| compound | space group | case | method | remark | result |
|---|---|---|---|---|---|
| L12 PdNi3 | Pm-3m | - | GGA-PBE | - | N(E) within ~0.2 eV of E_F 1.686 states/eV per atom; mean Fermi speed 2.522 10⁵ m/s; spin polarisation of the electronic states near the Fermi level -79.00 %; maximum local spin moment 0.725 μB |
| trigonal AgW2 | P-3m1 | (11-20) slab, 9.3-Å-thick slab | LDA | - | N(E) within ~0.2 eV of E_F 0.888 states/eV per atom |
| cubic CuNi | Pm-3m | - | optB88-vdW | doubtful | N(E) within ~0.2 eV of E_F 1.250 states/eV per atom; spin polarisation of the electronic states near the Fermi level -42.33 % |
| tetragonal ditantalum silicide | I4/mcm | (101) slab, 5.9-Å-thick slab | r²SCAN | - | N(E) within ~0.2 eV of E_F 0.813 states/eV per atom |
| SrAl4 | I4/mmm | (100) surface, 8.9 Å film | PBE+D3(BJ) | doubtful | N(E) within ~0.2 eV of E_F 0.415 states/eV per atom |
| hcp palladium | P63/mmc | - | GGA-PBEsol | - | N(E) within ~0.2 eV of E_F 2.310 states/eV per atom; mean Fermi speed 2.503 10⁵ m/s |
| HfRuTiN3 | Imm2 | (010) surface, 6.2 Å film | rev-vdW-DF2 | - | N(E) within ~0.2 eV of E_F 0.156 states/eV per atom |
| delta1-molybdenum mononitride | - | (11-20) slab, 4.3-Å-thick slab | r²SCAN | - | N(E) within ~0.2 eV of E_F 0.757 states/eV per atom |
| tetragonal Au2Sc | I4/mmm | (100) slab, 3.5-Å-thick slab | GGA-PBEsol | - | N(E) within ~0.2 eV of E_F 0.808 states/eV per atom |
| triclinic Al4Li9 | P-1 | (100) slab, 13.0-Å-thick slab | LDA | - | N(E) within ~0.2 eV of E_F 0.405 states/eV per atom |
| TaMoSe2S2 | Cm | - | LDA | - | N(E) within ~0.2 eV of E_F 0.509 states/eV per atom |
| tetragonal IrZr2 | I4/mcm | (101) slab, 8.5-Å-thick slab | LDA | - | N(E) within ~0.2 eV of E_F 1.094 states/eV per atom |
| trigonal CoNi2 | P-3m1 | (0001) slab, 18.0-Å-thick slab | LDA | - | N(E) within ~0.2 eV of E_F 1.272 states/eV per atom; spin polarisation of the electronic states near the Fermi level -74.76 %; maximum local spin moment 1.759 μB |
| tetragonal Au2Ti | I4/mmm | (001) slab, 12.7-Å-thick slab | r²SCAN | - | N(E) within ~0.2 eV of E_F 0.790 states/eV per atom; spin polarisation of the electronic states near the Fermi level 22.34 %; maximum local spin moment 0.723 μB |
| cubic palladium diarsenide | Pa-3 | (001) slab, 11.9-Å-thick slab | GGA-PBE | doubtful | N(E) within ~0.2 eV of E_F 0.228 states/eV per atom |
| B1 hafnium(III) nitride | - | (001) slab, 11.3-Å-thick slab | r²SCAN | - | N(E) within ~0.2 eV of E_F 0.305 states/eV per atom |
| orthorhombic platinum monosilicide | Pnma | - | r²SCAN | - | N(E) within ~0.2 eV of E_F 0.218 states/eV per atom |
| rhombohedral NbSSe | R3m | two-dimensional (2D) nanosheet, 4-layer | optB88-vdW | - | N(E) within ~0.2 eV of E_F 0.909 states/eV per atom |
| monoclinic HfNbTe6Zr | Cm | two-dimensional (2D) nanosheet, layer count 1 | PBE+D3(BJ) | - | N(E) within ~0.2 eV of E_F 0.527 states/eV per atom |
| orthorhombic NiSi2Ti | Pmn21 | - | r2SCAN+rVV10 | - | N(E) within ~0.2 eV of E_F 0.328 states/eV per atom |
| Au | Fm-3m | (110) surface, 17.3 Å film | PBEsol+D3(BJ) | - | N(E) within ~0.2 eV of E_F 0.285 states/eV per atom |
| cubic NiSiTa | F-43m | (110) slab, 4.0-Å-thick slab | GGA-PBEsol | - | N(E) within ~0.2 eV of E_F 1.472 states/eV per atom |
| NbRh | P4/mmm | (110) surface, 4.0 Å film | GGA-PBEsol | - | N(E) within ~0.2 eV of E_F 1.207 states/eV per atom |
| monoclinic ordered W0.6Mo0.4 | C2/m | - | rev-vdW-DF2 | - | N(E) within ~0.2 eV of E_F 0.534 states/eV per atom |